| formula | space group | system | functional | remark | result | experiment |
|---|---|---|---|---|---|---|
| Be4Sn4P4BiSb3 | P1 | - | HSE06 | - | average distance d_avg from Sb to the 2 nearest atoms 2.470 Å | - |
| vanadium dioxide (VO2) | Cmcm | (110) slab, 14.0 Å thin film | WC | doubtful: it includes the strain energy of another functional's geometry | surface energy 1.21 J/m^2 | - |
| Ta2ZrMgO8 | P2 | point defect Mg_Ta⁰ (site 2 of 2), 24-atom simulation cell | DD-r²SCANH | - | theoretical widest gap in the density of states around E_F 2.969 eV; theoretical HOMO-LUMO energy gap ΔE_HL 2.390 eV; total spin moment per cell 3 Bohr magnetons; highest spin moment of any atom 0.841 Bohr magnetons | - |
| CuGe2As3 | Imm2 | - | PET-OMAD-S (machine-learned potential) | without LO-TO splitting | highest Γ-point phonon frequency 272 1/cm | - |
| Sn2VSe6 | P-31m | - | r²SCAN+rVV10 | doubtful: it includes the strain energy of another functional's geometry | E_f -0.50 eV per atom | - |
| Co4Ir2MoTa | Amm2 | point defect V_Ir⁰, 32-atom simulation cell | GGA-PBEsol | - | density of states within about 0.4 eV of the Fermi energy 0.877 states/eV per atom; highest spin moment of any atom 0.436 Bohr magnetons | - |
| kesterite-type CZGS | - | point defect Sn_Zn, sublattice concentration 1/5 | MACE-MPA-0 (machine-learned potential) | - | substitutional energy 1.81 eV | - |
| Ni6Pt2Co3FeV4 | C2 | - | r²SCAN | - | density of states within about 0.4 eV of the Fermi energy 0.780 states/eV per atom; spin polarisation near the Fermi level -14.89 %; highest spin moment of any atom 3.180 Bohr magnetons; alloy formation enthalpy from the I4mm parent compounds V2Fe2PtNi3 and V2Co2PtNi3 -16.03 meV per atom | - |
| AlNb4C2P | P-6m2 | (11-20) slab, 4.8 Å thin film | LDA | - | vacuum work function 3.88 eV | - |
| bismuth oxytelluride (Bi2O2Te) | I4/mmm | point defect S_Te, sublattice concentration 1/5 | HSE06 | - | density of states within about 0.4 eV of the Fermi energy 0.010 states/eV per atom | - |
| 2H delafossite silver aluminum oxide | - | point defect Cr_Ag, sublattice concentration 1/8 | LDA | doubtful: the run may have ended in a false, metastable or unconverged electronic or spin state | total spin moment per cell 0.000 Bohr magnetons; highest spin moment of any atom 0.000 Bohr magnetons | - |
| magnesium cyanamide (MgCN2) | R-3m | point defect Co_Mg, sublattice concentration 1/16 | r²SCAN | doubtful: two programs disagree under PBEsol | substitutional energy 3.48 eV | - |
| AuFeSb4 | P21/c | (010) slab, 12.8 Å thin film | SCAN+rVV10 | - | density of states within about 0.2 eV of the Fermi energy 0.370 states/eV per atom; spin polarisation near the Fermi level 13.94 %; highest spin moment of any atom 1.873 Bohr magnetons | - |
| AlB2-type ScB2 | P6/mmm | Sr substituting for Sc, 1 in 8 | r²SCAN | - | substitutional energy 4.84 eV | - |
| kotulskite (palladium monotelluride) | P63/mmc | (11-20) slab, 10.4 Å thin film | HSE06 | - | theoretical bandgap 0.00 eV | bulk PdTe (NiAs type, P63/mmc): band gap 0 eV (a metal, no gap) |
| InRu4ScHf2 | P2/m | - | HSE06 | - | density of states within about 0.4 eV of the Fermi energy 0.418 states/eV per atom; alloy formation enthalpy from the R-3m parent compounds Hf3Ru4In and Sc3Ru4In -15.60 meV per atom | - |
| gold (Au) | R-3m | (0001) slab, 4.8 Å thin film | r²SCAN+SOC | doubtful | vacuum work function 5.57 eV | Au (phase not stated): work function 5.2 eV (clean surface, in situ, UPS) |
| NaLiTe | P-62m | Bi substituting for Te (next to 6 Li and 3 Na), 11.1% Bi | r²SCAN+SOC | doubtful: the moment doesn't fit the electron count, so bands are partly filled on this k-mesh | total spin moment per cell 0.899 Bohr magnetons; highest spin moment of any atom 0.247 Bohr magnetons; magnitude of the largest atomic orbital magnetic moment 0.218 Bohr magnetons | - |
| Zn2Au2La | I4/mmm | point defect V_Au⁰, relative to the pure elements, supercell of 25 atoms | PET-OMAD-S (machine-learned potential) | - | energy of formation 1.44 eV | - |
| Co3NiO8 | R-3m | - | PBEsol+DMFT | - | largest local d moment surviving at long times in the paramagnet 0.667 Bohr magnetons; largest instantaneous d-shell magnetic moment 1.555 Bohr magnetons | - |
| Ni3Ru2Cu2Mo | Pmm2 | - | r²SCAN+rVV10 | - | volume 12.2 Å^3/atom | - |
| magnesium orthosilicate (Mg2SiO4) | P-3m1 | point defect Ru_Mg (site 1 of 2), sublattice concentration 1/8 | LAK | doubtful: it includes the strain energy of another functional's geometry | substitutional energy 5.25 eV | - |
| Ta2CrS5Se | Cm | sheet, 1 layer | r²SCAN | - | density of states within about 0.2 eV of the Fermi energy 0.365 states/eV per atom; spin polarisation near the Fermi level -100 %; highest spin moment of any atom 2.259 Bohr magnetons | - |
| Al6Zn3La2 | P31m | point defect Lu_La, sublattice concentration 1/6 | rev-vdW-DF2 | doubtful: it includes the strain energy of another functional's geometry | substitutional energy 0.83 eV | - |
| MnYCsBr6 | P312 | (11-20) slab, 7.0 Å thin film | HSE06 | - | CBM depth below vacuum 2.83 eV | - |
| Zn3HgSe3Te | P3m1 | point defect Br_Te, sublattice concentration 1/4 | r²SCAN | - | lattice constant a 4.088 Å; unit cell dimension c 14.11 Å; average distance from the impurity site to the 4 nearest atoms 2.868 Å; volume change per atom -0.630 % | - |
| hexagonal C40 titanium disilicide | - | point defect Ta_Ti, with 16.7% tantalum | PBEsol+DMFT | - | largest local d moment surviving at long times in the paramagnet 0.089 Bohr magnetons; largest instantaneous d-shell magnetic moment 1.635 Bohr magnetons | - |
| Cd4SeTe3 | Amm2 | Ga substituting for Cd (next to 4 Te), 6.25% Ga | r²SCAN | - | lattice constant a 4.605 Å; b lattice parameter 9.099 Å; unit cell dimension c 12.80 Å; average distance from the impurity site to the 4 nearest atoms 2.719 Å; volume change per atom -0.234 % | - |
| Ag2CdGeS4 | I-42m | - | mTASK | - | theoretical widest gap in the density of states around E_F 1.850 eV; theoretical HOMO-LUMO energy gap ΔE_HL 1.850 eV | Ag2CdGeS4 (orthorhombic): band gap 2.32 eV |
| ZnMg2O3 | Cmc21 | - | MACE-MPA-0 (machine-learned potential) | - | volume 12.2 Å^3/atom | - |
| Ag2SiSTe2 | Cmc21 | - | r²SCAN | - | electron band mass 0.17 m_e | - |
| ZnZr2N | Cmcm | (001) slab, 8.8 Å thin film | HSE06 | - | density of states within about 0.2 eV of the Fermi energy 0.446 states/eV per atom | - |